Computed values

* BaAg2PbCl6 (space group R3): r2SCAN+rVV10 conduction-band density-of-states effective mass 0.97 m_0, effective density of states for electrons at T = 300 K 2.4e+19 per cm³, splitting between the lowest and second-lowest conduction bands 0.94 eV, effective mass of holes 1.4 m_0, m*_DOS,h 6.9 m_0, valence-band effective DOS at 300 K 4.5e+20 per cm³
* monoclinic CaLa2RhO6 (space group #14): r2SCAN meta-GGA conduction-band density-of-states effective mass 11 m_0, effective density of states for electrons at T = 300 K 9.2e+20 per cm³, energy difference from the first conduction band to the next with the same spin 0.00 eV, separation between the spin-up and spin-down conduction band minima 2.07 eV, effective mass of holes 2.5 m_0, m*_DOS,h 1.7 m_0